First-principles data

According to DD-PBE0 on HSE06 geometries, a vacancy–S defect pair (V_Zn–S_O) in zinc oxide (charge +1, spin 1/2, about C1 symmetry, nucleus: Zn with 4 O at 1.94 to 1.98 Å, 3.57 Å from the atom with the most spin) (remark: the sign means little, as η is near 1) has a quadrupole coupling eQVzz/h of ⁶⁷Zn of -4.40 MHz.